DFT results

Ta7Mo (Cmmm), -0.8% equibiaxial strain in (010) | GGA-PBEsol | V/N 17.2 A^3/atom
Cd3ZnSe4 (I-42m) | MS-B86bl | V/N 27.8 A^3/atom